Computed values

Within DFT (LDA), Sc2InGaAl2N6 (Amm2) (remark: doubtful: it includes the strain energy of another functional's geometry) is found to have an enthalpy of mixing ΔH_mix from the I4mm end members ScInAlN3 and ScGaAlN3 of 16.08 meV/atom.